Calculated properties

With r2SCAN+rVV10, we obtain for Si–Mg–Al–O glass (21.4 at.% Si, 12.2 at.% Mg, 4.6 at.% Al and 61.8 at.% O) (remark: a learned potential made the glass) a dielectric constant (electronic part) of 2.48 and a static relative permittivity of 7.07.
Calculations on Al–Si–O–N glass (22.8 at.% Al, 15.2 at.% Si, 57.1 at.% O and 5 at.% N) with r2SCAN+rVV10 (remark: a learned potential made the glass) yield a dielectric constant (electronic part) of 2.68 and a static relative permittivity of 6.92.
Calculations on GeTeSe glass (atomic ratio Ge:Te:Se = 48:20:32) with r2SCAN+rVV10 (remark: a learned potential made the glass) yield a dielectric constant (electronic part) of 14.0 and a static relative permittivity of 29.6.
Calculations on AsTeSe glass (atomic ratio As:Te:Se = 29:18:53) with r2SCAN+rVV10 (remark: a learned potential made the glass) yield a dielectric constant (electronic part) of 9.86 and a static relative permittivity of 16.0.
Calculations on Si–Na–Zr–O glass (21.2 at.% Si, 11.8 at.% Na, 6.3 at.% Zr and 60.8 at.% O) with r2SCAN+rVV10 (remark: a learned potential made the glass) yield a dielectric constant (electronic part) of 2.52 and a static relative permittivity of 7.57.
Calculations on Ga–Sn–In–Zn–O glass (14.3 at.% Ga, 9.5 at.% Sn, 7.9 at.% In, 7.9 at.% Zn and 60.3 at.% O) with r2SCAN+rVV10 (remark: a learned potential made the glass) yield a dielectric constant (electronic part) of 4.06 and a static relative permittivity of 13.3.
Calculations on amorphous Zr50Al28Hf16Nb6 oxide with r2SCAN+rVV10 (remark: a learned potential made the glass) yield a dielectric constant (electronic part) of 4.32 and a static relative permittivity of 20.0.
With r2SCAN+rVV10, we obtain for Hf–Al–Zr–O–N glass (29.7 at.% Hf, 5.8 at.% Al, 3.1 at.% Zr, 35.6 at.% O and 25.8 at.% N) (remark: a learned potential made the glass) a dielectric constant (electronic part) of 5.57 and a static relative permittivity of 25.0.
With r2SCAN+rVV10, we obtain for Si–Zn–O glass (25.7 at.% Si, 11.5 at.% Zn and 62.8 at.% O) (remark: a learned potential made the glass) a dielectric constant (electronic part) of 2.46 and a static relative permittivity of 5.73.
Calculations on Nb–Hf–Y–Zr–O glass (15.3 at.% Nb, 8.3 at.% Hf, 6.4 at.% Y, 1.9 at.% Zr and 68.2 at.% O) with r2SCAN+rVV10 (remark: a learned potential made the glass) yield a dielectric constant (electronic part) of 4.49 and a static relative permittivity of 22.7.
With r2SCAN+rVV10, we obtain for In–Zn–Sn–O glass (30.8 at.% In, 7.8 at.% Zn, 2.5 at.% Sn and 58.9 at.% O) (remark: a learned potential made the glass) a dielectric constant (electronic part) of 4.53 and a static relative permittivity of 14.9.
With r2SCAN+rVV10, we obtain for GeAsTeSe glass (atomic ratio Ge:As:Te:Se = 24:31:8:37) (remark: a learned potential made the glass) a dielectric constant (electronic part) of 10.4 and a static relative permittivity of 15.4.
With r2SCAN+rVV10, we obtain for Zn–Hf–O glass (36.4 at.% Zn, 9.1 at.% Hf and 54.5 at.% O) (remark: a learned potential made the glass) a dielectric constant (electronic part) of 4.12 and a static relative permittivity of 15.0.
Calculations on Ta–Ba–Zr–Ge–O glass (19.6 at.% Ta, 4.7 at.% Ba, 4.1 at.% Zr, 3.2 at.% Ge and 68.4 at.% O) with r2SCAN+rVV10 (remark: a learned potential made the glass) yield a dielectric constant (electronic part) of 4.07 and a static relative permittivity of 17.3.
With r2SCAN+rVV10, we obtain for Zr–La–O glass (21.4 at.% Zr, 14.3 at.% La and 64.3 at.% O) (remark: a learned potential made the glass) a dielectric constant (electronic part) of 4.44 and a static relative permittivity of 25.3.
Calculations on Ta–Zr–O glass (25.6 at.% Ta, 3.5 at.% Zr and 70.9 at.% O) with r2SCAN+rVV10 (remark: a learned potential made the glass) yield a dielectric constant (electronic part) of 4.30 and a static relative permittivity of 20.1.
With r2SCAN+rVV10, we obtain for Zn–W–Sn–O glass (27.6 at.% Zn, 7.6 at.% W, 4.8 at.% Sn and 60 at.% O) (remark: a learned potential made the glass) a dielectric constant (electronic part) of 4.08 and a static relative permittivity of 15.5.
With r2SCAN+rVV10, we obtain for In–Ga–O glass (32.4 at.% In, 7.6 at.% Ga and 60 at.% O) (remark: a learned potential made the glass) a dielectric constant (electronic part) of 4.39 and a static relative permittivity of 18.7.
Calculations on Ti–Bi–O glass (29.1 at.% Ti, 5.1 at.% Bi and 65.8 at.% O) with r2SCAN+rVV10 (remark: a learned potential made the glass) yield a dielectric constant (electronic part) of 5.70 and a static relative permittivity of 39.2.
Calculations on In–Sn–O glass (32.6 at.% In, 6.2 at.% Sn and 61.2 at.% O) with r2SCAN+rVV10 (remark: a learned potential made the glass) yield a dielectric constant (electronic part) of 4.52 and a static relative permittivity of 15.3.
Calculations on Si–O–N glass (37 at.% Si, 40.9 at.% O and 22 at.% N) with r2SCAN+rVV10 (remark: a learned potential made the glass) yield a dielectric constant (electronic part) of 2.81 and a static relative permittivity of 5.61.
With r2SCAN+rVV10, we obtain for InAsSe glass (atomic ratio In:As:Se = 17:35:48) (remark: a learned potential made the glass) a dielectric constant (electronic part) of 9.68 and a static relative permittivity of 17.7.
Calculations on GeTeSe glass (atomic ratio Ge:Te:Se = 43:21:36) with r2SCAN+rVV10 (remark: a learned potential made the glass) yield a dielectric constant (electronic part) of 12.4 and a static relative permittivity of 25.8.
Calculations on Hf–O–N glass (38.4 at.% Hf, 31.4 at.% O and 30.2 at.% N) with r2SCAN+rVV10 (remark: a learned potential made the glass) yield a dielectric constant (electronic part) of 6.01 and a static relative permittivity of 27.7.